{"compound": "(0001) face of low quartz (SiO2), initially adsorbate-free and closed by Si–O–Si linkages, with HBr adsorbed to an areal density of 0.7 nm⁻²", "system": "1.44 nm² cell", "method": "r2SCAN+rVV10", "remark": "a rebuilt layer, which a real surface needn't reach", "highest occupied energy level in the top half of the slab with respect to vacuum [eV]": -8.19, "conduction band minimum of the slab's upper half relative to vacuum [eV]": -2.12}
{"compound": "amorphous HfO2 with 6.7 OH per nm², after adsorbing 6.7 HCl per nm²", "system": "1.20 nm² cell", "method": "r2SCAN+rVV10", "remark": "a rebuilt layer, which a real surface needn't reach; one patch of a glass that a learned potential made", "highest occupied energy level in the top half of the slab with respect to vacuum [eV]": -7.43, "conduction band minimum of the slab's upper half relative to vacuum [eV]": -3.14}
{"compound": "hydroxylated rutile SnO2(110), with 4.7 terminal OH and 4.7 bridging OH per nm², after replacing 9.3 OH per nm² by F", "system": "1.29 nm² cell", "method": "HSE06//r2SCAN+rVV10", "remark": "sensitive to the slab's thickness", "highest occupied energy level in the top half of the slab with respect to vacuum [eV]": -10.95, "conduction band minimum of the slab's upper half relative to vacuum [eV]": -7.63}
{"compound": "initially clean beta-Si3N4(10-10) with 3 O substituted for 2 N at each of 0.8 × 10¹⁴ sites/cm²", "system": "1.32 nm² cell", "method": "r2SCAN+rVV10", "remark": "a rebuilt layer, which a real surface needn't reach", "highest occupied energy level in the top half of the slab with respect to vacuum [eV]": -5.55, "conduction band minimum of the slab's upper half relative to vacuum [eV]": -3.27}